DFT results

Task: estimate the PBE result for Zr$_{3}$MnNi$_{2}$Si$_{6}$ [Immm].
Answer: formation energy -0.73 eV per atom

Task: estimate the rSCAN result for Al$_{2}$CS [P3m1].
Answer: calculated band gap 2.04 eV

Task: estimate the LAK result for ordered HfSn$_{0.5}$Si$_{0.5}$O$_{4}$ [I$\bar{4}$m2] (under biaxial strain of -1.5% in the (001) plane).
Answer: calculated band gap 4.29 eV

Q: What does PBEsol give for ordered Ga$_{0.5}$Al$_{0.5}$N [Pmn2$_{1}$]?
A: The hole mass (harmonic mean over directions) is 0.617 m_e.

Task: estimate the PBE result for In2Ga2Al3As7 [I-4m2].
Answer: mean electron effective mass 0.04 electron masses

Task: estimate the PBE+D3(BJ) result for lithium indium oxide [P4/nmm].
Answer: shear modulus (Hill average) 44.65 GPa, Young's modulus (Hill average) 118.2 GPa, elastic constant C11 168.3 GPa, elastic constant C12 55.49 GPa, elastic constant C13 83.64 GPa and elastic constant C33 251.8 GPa

Task: estimate the GFN1-xTB (tight binding) result for ordered Si$_{0.5}$Sn$_{0.5}$ [P$\bar{3}$m1].
Answer: volume 26.4 Å³ per atom

Q: What does HSE06@PBE give for a two-dimensional crystal of GeSSe (remark: doubtful)?
A: The electron affinity is 5.27 eV.

Task: estimate the LDA result for aluminum antimonide [F$\bar{4}$3m] (under biaxial strain of -4.5% in the (001) plane).
Answer: hole mass (harmonic mean over directions) 0.185 m_e, energy relative to the unstrained cell 33.49 meV/atom and mean in-plane stress, positive in tension -4.320 GPa
In experiments on unstrained AlSb (F-43m), the hole mass is 0.4 m_e (mean value).

Task: estimate the PBEsol result for MnCoNi$_{6}$ [P4/mmm].
Answer: net magnetic moment 1.13 μB per atom

Task: estimate the SevenNet-0+D3(BJ) (machine-learned potential) result for yttrium orthoaluminate [R$\bar{3}$c] (under biaxial strain of +1.5% in the (0001) plane) (remark: without LO-TO splitting).
Answer: highest zone-center phonon frequency 733 cm⁻¹

Q: What does PBEsol give for zirconium silicon telluride [P4/nmm] (constrained to the ZrSiSe lattice)?
A: The density of states within about 0.2 eV of the Fermi level is 0.272 states/eV per atom, the shear modulus (Hill average) is 102.2 GPa, the Young's modulus (Hill average) is 256.3 GPa, the elastic constant C11 is 277.5 GPa, the elastic constant C12 is 131.6 GPa and the elastic constant C13 is 130.2 GPa.

Task: estimate the PBEsol result for Al$_{2}$RuFeO$_{6}$ [C2/m] (remark: doubtful).
Answer: volume 11.3 Å³ per atom

Task: estimate the SevenNet-0 (machine-learned potential) result for Ga$_{2}$Ni$_{2}$Sn [P4/mbm].
Answer: elastic constant C44 19.94 GPa, Poisson's ratio (Hill average) 0.418, longitudinal speed of sound in a polycrystal 4.216 km/s, transverse speed of sound in a polycrystal 1.578 km/s and elastic Debye temperature 216.2 K

Task: estimate the rev-vdW-DF2 result for Ge$_{2}$SbGaTe$_{5}$ [P3m1].
Answer: volume 28.3 Å³ per atom

Q: What does GW (G0W0 from PBEsol) give for SrPbHf2O6 [Pmm2]?
A: The calculated band gap is 4.17 eV.